Calculated properties

## Ag$_7$Au in Fm$\bar{3}$m
DFT-r2SCAN results
states at Fermi level with spin-orbit coupling: 0.25 per eV per atom

## Zr$_2$Ni$_5$Rh in Pbam
DFT-r2SCAN results
magnetisation: 0.031 T
spin polarisation at Fermi level: -40 %